Calculations on the 7-atomic-layer N-terminated rock-salt TaN(111) interlayer between two C11b-type WSi2(110) slabs (layers given from bottom to top, coincidence supercell of 3:7:3 surface cells, strain ≤ 3.4%, close-packed directions rotated by 19° then 19° from one crystal to the next) with r²SCAN (remark: an idealized interface; a layer is distorted or partly rebuilt) yield an upper-WSi2 net Bader charge per unit area of 8.0 e/nm².